Simulation summary

Task: estimate the RPBE//rev-vdW-DF2 result for Mo(PF₃)₄ surface species on a Mo₃Si(110) slab with silicon termination (remark: the same calculation in rev-vdW-DF2 missed its lab check).
Answer: E_form using solid Mo and HF, PH₃ and H₂ gases as references -5.28 eV